Calculated properties

Task: estimate the CCSD(T)//ωB97X-D3(BJ) result for the gas-phase ion-pair formation e⁻ + BCl2(SMe) → BCl2⁺ + SMe⁻ + e⁻ (remark: not checked against measurements).
Answer: 0 K thermochemical threshold energy 9.97 eV